Simulation summary

Compound	Symmetry	Case	Method	Remark	⁶⁷Zn principal hyperfine coupling constant (smallest in magnitude) [MHz]	⁶⁷Zn principal hyperfine coupling constant (intermediate in magnitude) [MHz]	Principal component of A(⁶⁷Zn) with the largest absolute value [MHz]
wurtzite ZnO	P63mc	vacancy of O next to a vacancy of Zn, charge +2, spin 1, about Cs symmetry, nucleus: Zn with 4 O at 1.93 to 2.00 Å, 2.0 Å from the atom with the most spin, mean of 2 alike	DFT-HSE06	the isotropic part lacks core polarization	-8.51	-9.18	-11.7
monoclinic IGZO	P2/m, #10	Li-N pair (Li_Zn–N_O), Ga and Zn ordered in rows, charge +1, spin 1/2, on the O site with 2 Ga and 2 Zn at a mean 2.03 Å, about C1 symmetry, nucleus: Zn with 4 O at 1.95 to 2.21 Å, 2.34 Å from the atom with the most spin	DFT-HSE06	this charge is never the stable one; the isotropic part lacks core polarization	4.07	7.15	16.6
diamond cubic Si	Fd-3m	Ge on Si's site next to Zn on Si's site, charge -1, spin 1/2, about Cs symmetry, nucleus: Zn with 3 Si at 2.35 Å and 1 Ge at 2.55 Å, part of the defect, 2.55 Å from the atom with the most spin	DFT-HSE06	sensitive to the k-mesh; the isotropic part lacks core polarization	8.39	-20.5	-20.9
beta-gallium oxide	C2/m, #12	Zn on the Ga site (Zn_Ga), charge 0, spin 1/2, on the Ga site with 4 O at a mean 1.84 Å, about Cs symmetry, nucleus: Zn with 4 O at 1.89 to 2.02 Å, part of the defect, 2.02 Å from the atom with the most spin	DFT-HSE06	the isotropic part lacks core polarization	-12.4	-20.9	-21.9